With PBEsol on HSE06+D3(BJ) geometries, we obtain for a Se vacancy with added 2 H (charge +2; 1.3 Å into the monolayer WSe2 from the interface; nearest its centre are H at 1.5 Å, W at 2.2 Å and H at 2.3 Å) in a stack of amorphous HfO2 on monolayer WSe2 (remark: atoms' shifts narrowly missed their lab check; one small model of the interface) an initial-state shift in the 4f binding energy of one tungsten atom caused by the defect centered 3.3 Å away of 0.58 eV, an initial-state shift in the 3d binding energy of one selenium atom caused by the defect centered 3.3 Å away of 0.38 eV, an initial-state shift in the 1s binding energy of one oxygen atom caused by the defect centered 3.3 Å away of 0.33 eV, an initial-state shift in the 3d binding energy of one selenium atom caused by the defect centered 3.5 Å away of 0.38 eV, an initial-state shift in the 3d binding energy of one selenium atom caused by the defect centered 3.9 Å away of 0.42 eV and an initial-state shift in the 3d binding energy of one selenium atom caused by the defect centered 4.1 Å away of 0.32 eV.
With PBEsol on r2SCAN geometries, we obtain for an O vacancy (1.4 Å outside the electrode's outer plane; nearest its centre are W at 1.9 Å, Al at 2.0 Å and W at 2.1 Å) in a stack of W(110)/amorphous Al2O3/W(110) with an excess of 6.2 O atoms nm⁻² (remark: atoms' shifts narrowly missed their lab check; one small model of the interface; the stack has a lower, rebuilt form) an initial-state shift in the 4f binding energy of one tungsten atom caused by the defect centered 1.9 Å away of -0.25 eV, an initial-state shift in the 2p binding energy of one aluminum atom caused by the defect centered 2.0 Å away of -0.07 eV, an initial-state shift in the 4f binding energy of one tungsten atom caused by the defect centered 2.1 Å away of -0.37 eV, an initial-state shift in the 4f binding energy of one tungsten atom caused by the defect centered 2.4 Å away of -0.25 eV, an initial-state shift in the 1s binding energy of one oxygen atom caused by the defect centered 2.5 Å away of -0.03 eV and an initial-state shift in the 1s binding energy of one oxygen atom caused by the defect centered 2.6 Å away of 0.04 eV.